Calculated properties

DFT (r2SCAN) predicts that an isolated Cu impurity in TaMoN (P4/nmm) (remark: it replaces Ta; with a chemical potential of -1.63 eV for the replaced atom) has an enthalpy of solution from the pure element of 1.09 eV.
r2SCAN+rVV10 predicts that UGeSe4 (P2/m) has an exfoliation energy of 17.1 meV Å⁻², an exfoliation energy of 79 meV per atom and a single-layer ionization energy (IE) of 5.90 eV.
r2SCAN with HSE06 band edges predicts that In on Si's site in FeSi-type RuSi (P213) (in the growth that favours it most) has a formation energy at the VBM for charge state 0 of 1.75 eV and a formation energy at the VBM for charge state -1 of 1.76 eV.
hybrid DFT (HSE06) predicts that F on Te's site in tetradymite-type Sb2Te2Se (R-3m) (remark: further charges may be stable) has an ε(0/+1) − E$_v$ of 0.35 eV and an E$_c$ − ε(0/+1) of 0.00 eV.
r2SCAN+rVV10 predicts that a Ca$_3$MgTe$_4$(201) slab (Cmmm) (Te-terminated, with Ca$_3$MgTe$_2$ beneath, from the bulk band edges) has a CBM depth below vacuum of 2.72 eV.
DFT (r2SCAN) predicts that Sc$_7$Ge$_2$Te$_2$ (Imm2) has a total magnetic moment per atom of 0.00 μB per atom.
r2SCAN with HSE06 band edges predicts that the B$_{\mathrm{Si}}$ defect in 15R-SiC (Wyckoff position 3a at (0, 0, 0.53), chemical potentials most favourable to the defect) (remark: further charges may be stable) has a formation energy at the VBM for charge state 0 of 2.50 eV and a formation energy at the VBM for charge state -1 of 2.97 eV.
r2SCAN with HSE06 band edges predicts that the Ga$_{\mathrm{Sr}}$ defect in SrGa$_2$O$_4$ (P2$_1$) (Wyckoff position 2a at (0.2, 0, 0.04), chemical potentials most favourable to the defect) has a formation energy at the VBM for charge state +1 of -1.07 eV, a formation energy at the VBM for charge state 0 of 2.26 eV and a formation energy at the VBM for charge state -1 of 5.82 eV.
DFT (r2SCAN) predicts that a Sc$_2$GeO$_5$(110) slab (C2/c) (O-terminated, with 2 O beneath) has an outward shift δz of outer O atoms with respect to mid-slab of -0.22 angstrom.
DFT (r2SCAN) gives a Heusler Co$_2$FeGa(110) slab (Co$_2$FeGa-terminated, with Co$_2$FeGa beneath) an average surface stress (f$_{xx}$ + f$_{yy}$)/2 (positive in tension) of 1.9 N/m.
hybrid DFT (HSE06) gives a 6H-ZnSe(10$\bar{1}$0) slab (P6$_3$mc) (ZnSe-terminated, with ZnSe beneath, from the bulk band edges) a VBM depth below vacuum of 6.56 eV. Measurements on ZnSe (F-43m) find an ionisation energy of 6.7 eV (approximate value).
DFT (r2SCAN) predicts that a neutral S vacancy in SnS2 (Fd-3m) (S-rich) has a formation enthalpy of 2.07 eV.